Simulation summary

crystal  symmetry  theory  direct absorption edge (α = 1 μm⁻¹) [eV]  theoretical energy difference ΔE (absorption onset minus band gap) [eV]  direct absorption edge (α = 10 μm⁻¹) [eV]  absorption coefficient at 589 nm from direct transitions [per μm]  maximum theoretical PV efficiency for a 0.5-micrometer-thick absorber (direct absorption only) [%]
NbSbO<sub>4</sub>  Pnna  r2SCAN shifted to the HSE06 gap  3.81  0.25  4.05  0.00  0.3
defect chalcopyrite CdGa<sub>2</sub>S<sub>4</sub>  I-4  r2SCAN shifted to the HSE06 gap  3.33  0.03  4.22  0.00  2.0
K<sub>2</sub>CoCl<sub>2</sub>F<sub>2</sub>  C2/m  r2SCAN+U shifted to the HSE06 gap  5.89  1.11  6.64  0.00  0.0
C11H18O4  P-1  r2SCAN+rVV10 shifted to the HSE06 gap  7.05  0.45  7.51  0.00  0.0
Rb4KBr5  Immm  r2SCAN+rVV10 shifted to the HSE06 gap  5.56  0.02  6.33  0.00  0.0
BeO  I4/m  r2SCAN shifted to the HSE06 gap  8.44  0.05  9.15  0.00  0.0
BaVF<sub>6</sub>  P-1  r2SCAN+U shifted to the HSE06 gap  3.45  0.16  6.19  0.00  0.6
BiInF<sub>4</sub>  I4<sub>1</sub>/amd  r2SCAN shifted to the HSE06 gap  3.14  0.16  3.74  0.00  3.0
C<sub>19</sub>H<sub>14</sub>IN  P-1  r2SCAN+rVV10 shifted to the HSE06 gap  3.02  0.01  3.03  0.00  4.3
SiCl<sub>2</sub>  C2/c  r2SCAN+rVV10 shifted to the HSE06 gap  4.93  1.35  5.32  0.00  0.1
LiSr<sub>3</sub>SbO<sub>6</sub>  R-3c  r2SCAN shifted to the HSE06 gap  5.57  0.51  6.22  0.00  0.0
C<sub>12</sub>H<sub>13</sub>ClN<sub>2</sub>O  Pmn2<sub>1</sub>  r2SCAN+rVV10 shifted to the HSE06 gap  3.89  0.04  4.18  0.00  0.1
Am<sub>3</sub>CmZr<sub>4</sub>O<sub>14</sub>  R-3m  r2SCAN shifted to the HSE06 gap  3.20  0.09  3.27  0.00  2.7
SrZnCo(PO<sub>4</sub>)<sub>2</sub>  P-1  r2SCAN+U shifted to the HSE06 gap  4.73  0.02  6.92  0.00  0.0
CsTl(SO<sub>4</sub>)<sub>2</sub>  R-3  r2SCAN shifted to the HSE06 gap  4.50  0.19  4.67  0.00  0.0
Na<sub>2</sub>BiIO<sub>6</sub>  P2<sub>1</sub>/c  r2SCAN shifted to the HSE06 gap + SOC  3.23  0.65  3.39  0.00  2.0